First-principles data

Compound  System  Theory  Remark  Stable charge across the gap of Si0.5Ge0.5 [e]
Ge dangling bond (backed by two Si and one Ge) with P in place of the Ge near the interface of SiO2 on relaxed Si0.5Ge0.5(001)  0.5 Å deep in Si<sub>0.5</sub>Ge<sub>0.5</sub>, measured from interface 2  HISS  one site in one model; shallow levels aren't counted  0.00